Computed values

LAK on r2SCAN geometries predicts that an In atom (bonded to 6 O; 3.80 Å from the defect) (the higher in coupling of 2 such) at an O vacancy holding one H (charge +1; as H on metal; the missing O was bonded to 3 In; nearest metals In at 2.0 Å, In at 2.3 Å, In at 3.4 Å, In at 3.6 Å and In at 3.8 Å) in amorphous In-Zn oxide (In:Zn = 2:1) (remark: such values missed their lab check, which had only other elements; a learned potential made the glass) has an indium-115 quadrupolar coupling C_Q of -116 MHz.
LAK on r2SCAN geometries gives an In atom (with a share of the trapped electrons; neighbours O at 2.10, 2.15, 2.24 and 2.41 Å; nearest metal In at 2.81 Å; 2.6 Å from the defect) at interstitial H (charge -1; as a hydroxyl; nearest metals Ga at 2.4 Å, In at 2.5 Å, In at 2.6 Å, In at 2.6 Å and In at 2.9 Å) in amorphous In-Ga mixed oxide with a molar In-to-Ga ratio of 2:1 (remark: such values missed their lab check, which had only other elements; a learned potential made the glass; it may ionize in a larger cell; metals trap two of the electrons, and in HSE06 such forms are almost never as stable as charge +1) an indium-115 quadrupolar coupling C_Q of -334 MHz and a quadrupolar asymmetry of 0.60.
LAK on r2SCAN geometries predicts that an In atom (neighbours O at 2.13, 2.14, 2.14, 2.21 and 2.21 Å; H at 1.92 Å; nearest metal Ga at 3.17 Å; 1.92 Å from the defect) at interstitial H (charge -1; as H on metal; nearest metals In at 1.9 Å, In at 1.9 Å, In at 2.8 Å, Ga at 3.0 Å and Ga at 3.1 Å) in amorphous indium gallium zinc oxide with an atomic ratio of In:Ga:Zn = 2:3:1 (remark: such values missed their lab check, which had only other elements; a learned potential made the glass; usually not the lowest form at this charge; includes a lasting rearrangement of the glass) has an indium-115 quadrupolar coupling C_Q of 127 MHz and a quadrupolar asymmetry of 0.44.
DFT-r2SCAN gives an In atom (bonded to 6 O; to 5 O without the defect; 3.71 Å from the defect) at an O vacancy with one H 3.4 Å away (charge -1; as H on metal; the missing O was bonded to 3 In and 1 Zn; the metals nearest to the vacant site are In at 1.7 Å, In at 2.0 Å, In at 2.4 Å, In at 2.5 Å and Zn at 3.7 Å) in amorphous In-Zn mixed oxide with a molar In-to-Zn ratio of 5:1 (remark: such values missed their lab check, which had only other elements; a learned potential made the glass; the structure isn't a minimum in HSE06; it may ionize in a larger cell; metals trap two of the electrons, and in HSE06 such forms are almost never as stable as charge +1) an indium-115 quadrupolar coupling C_Q of -333 MHz and a quadrupolar asymmetry of 0.32.